fluorinated α-Al2O3(1-102) (terminal F 8.2 nm⁻², bridging F 8.2 nm⁻²), recoil ejection of AlF3 from the surface, collective outward surface-normal recoil of 9.952 eV on AlF3 with its co-shared ligands, 3 Al-O and 4 F-Al substrate bonds, Al 1.57 Å below the highest atom, 1.22 nm² cell, 0 K, one trajectory | r2SCAN molecular dynamics (remark: may be off, as the trajectory didn't conserve energy well) | AlF3 center-of-mass kinetic energy along the surface normal at 159.21 fs: 0.72 eV | AlF3 center-of-mass kinetic energy along the surface normal at 201.02 fs: 0.53 eV | AlF3 center-of-mass kinetic energy along the surface normal at 248.85 fs: 0.43 eV